DFT results

## Ba2SrTi2O7 (space group I4/mmm), (001) surface
r2SCAN meta-GGA results
semi-local DFT ionization potential (IP): 3.29 eV
semi-local DFT electron affinity (EA): 0.94 eV